Calculated properties

When the (101) face of ErPtSi in Pnma is calculated with DFT-r2SCAN, the work function is 3.1 eV.